Computed values

HfSe [#194]
functional: DFT (PBEsol)
density: 11.46 g/cm³
mean distance to the nearest neighbour: 2.703 Å
lattice constant a: 3.411 Å
lattice constant c: 7.405 Å
mean distance from the Hf site to its 6 nearest neighbours: 2.703 Å

K$_{2}$CdSnS$_{4}$ [#82], at 0.5 GPa
functional: DFT (r2SCAN)
calculated smallest direct gap: 2.366 eV

GaAl$_{3}$PAs$_{3}$ [#8], -1% biaxial strain in the (010) plane
functional: DFT (r2SCAN)
volume: 21.9 Å³/atom

LaYCo [#71], -0.8% uniaxial strain along [100]
functional: DFT (r2SCAN)
lattice constant a: 3.590 Å
lattice constant b: 7.238 Å
lattice constant c: 11.99 Å
density: 6.116 g/cm³
mean distance to the nearest neighbour: 2.674 Å
shortest distance from La to its first shell of neighbours: 2.600 Å